Computed values

crystal; system; functional; remark; result
cleavage of the Ga–O bond by H₃PO₄ in water for the Ga(OH)₂(H₂O)-OGa(OH)₂(H₂O) cluster model of Ga₂O₃; with 3 extra explicit water molecules and 1 M etchant, route where the new group first attaches to the metal; B3LYP-D4/C-PCM; "this method missed its lab check; the metal has fewer neighbors than in many solids, so may react far more easily than its film; the metal may hold too few waters; ωB97M-V's barriers on metals are below measured ones; forms with a further bridge, which can be much lower, were left out"; rise in G at 25 °C evaluated between the same two points as the ωB97M-V barrier 30.4 kJ/mol
gas-phase dissociation 1,3,5-C6H3F3 → C6H3F2 (SMILES Fc1c[c]cc(F)c1) + F; parent molecule: 1,3,5-trifluorobenzene; B2GP-PLYP-D3(BJ)//ωB97X-D3(BJ); not checked against measurements; 0 K bond dissociation energy 5.37 eV
initially bare bixbyite In2O3(111), after adsorbing 6.8 HCl per nm²; 1.78 nm² cell; r²SCAN+rVV10; "a rebuilt layer, which a real surface needn't reach; from a provisional projection"; "mean Cl-In ICOHP for added Cl bonded to 1 In -4.98 eV; average Cl–In ICOBI of added Cl atoms coordinated to 1 In 0.71"
ligand substitution [Zn(H₂O)₆]²⁺ + H₃SiO₄⁻ ⇄ [Zn(H₃SiO₄)(H₂O)₅]⁺ + H₂O in aqueous medium; ligand, in any protonation state: silicate; r²SCAN-D4/SMD//B3LYP-D4 with no outer waters; "the same calculation in ωB97M-V/SMD missed its lab check; the method's mean absolute error on like measurements is 8.8 log units"; log10 of the complex formation constant at 25 °C 10.1
gas-phase silyl group transfer between WF₆ and Si₂H₆ producing W(SiH₃)F₅ and SiH₃F; -; transition-state theory with Eckart tunneling on PW6B95-D3(BJ)//ωB97X-D3(BJ); not checked against measurements; "base-10 logarithm of the limiting high-pressure rate constant k∞ in cm³ molecule⁻¹ s⁻¹ at 100 °C -39.6; base-10 logarithm of the limiting high-pressure rate constant k∞ in cm³ molecule⁻¹ s⁻¹ at 200 °C -34.3; base-10 logarithm of the limiting high-pressure rate constant k∞ in cm³ molecule⁻¹ s⁻¹ at 300 °C -30.8; base-10 logarithm of the limiting high-pressure rate constant k∞ in cm³ molecule⁻¹ s⁻¹ at 400 °C -28.3"
Cr–Zn pair (neutral atoms, isolated); best candidate found for the electronic ground state; scalar-relativistic r²SCAN; -; "energy of the HOMO with the atoms 0.6 Å apart -2.75 eV; energy of the HOMO with the atoms 0.7 Å apart -3.92 eV; energy of the HOMO with the atoms 0.8 Å apart -4.40 eV; energy of the HOMO with the atoms 0.9 Å apart -4.20 eV; energy of the HOMO with the atoms 1 Å apart -3.39 eV; energy of the HOMO with the atoms 1.1 Å apart -3.37 eV"
short-circuited Ru(0001)/Hf₀.₅Zr₀.₅O₂(111)/Ru(0001) capacitor with a polar Pca2_1 film; 6 cation planes thick, ordered alloy, hcp Ru strained to fit the film, abrupt single-domain model, polarization counted from cubic fluorite, with 1/2 H added for each outermost cation at its top interface; RPBE on r²SCAN+rVV10 geometries; "not checked against measurements; such voltages were far off in lab checks, mostly with the wrong sign"; built-in voltage Vbi (top minus bottom electron barrier, D = 0) -0.02 V
4H-silicon carbide; C-O pair (Cᵢ–Oᵢ), 4H polytype, charge +2, Cs symmetry, local vibrational mode: the 4th highest of 6 found about its light atoms, mostly of atoms other than the defect's C and O, in a phonon gap; DFT-r2SCAN; further local modes may be missing; "fractional contribution to the mode kinetic energy from one C neighbor 1.39 Å from the defect's C 0.48; fraction of the mode's kinetic energy on a nearby C atom 0.06; mode KE fraction on one Si (1.74 Å from defect O) 0.03; fractional contribution to the mode kinetic energy from one C neighbor 1.43 Å from the defect's C 0.02"
the gas-phase ion-pair formation e⁻ + IrH(PF3)4 → Ir(PF3)4⁺ + H⁻ + e⁻; -; PBE0-D3(BJ)//ωB97X-D3(BJ); not checked against measurements; Eth (thermochemical, 0 K) 9.92 eV
surface decomposition of SiCl₃I* to SiCl₂I* + Cl* on the Si termination of Mo₃Si(110); -; r²SCAN+rVV10//rev-vdW-DF2; "the same calculation in rev-vdW-DF2 missed its lab check; an adsorbed state has a lower form, perhaps behind a barrier; DFT didn't follow the whole path"; activation barrier relative to the adsorbed reactant 0.18 eV
lone copper adatom at a B step on Cu(111) whose edge has tantalum in every second site; -; r²SCAN+rVV10; "the adatom is metastable, as it's lower once it enters or rearranges the surface; the added element's arrangement is assumed"; "dNN(Cu) at the step foot 2.38 Å; AIM atomic charge at the step's foot -0.15 e; Hirshfeld spin moment, absolute value, at the step's foot 0.00 μ_B"
MoH2(cyclo[CCHCHCHCH])Cp adsorbed on Mo(111); -; rev-vdW-DF2; -; "q_ads (Bader) -1.79 e; work function shift on adsorption at 1 adsorbate per 1.55 nm² -0.35 eV; maximum harmonic vibrational wavenumber of the adsorbate 3139 cm^-1"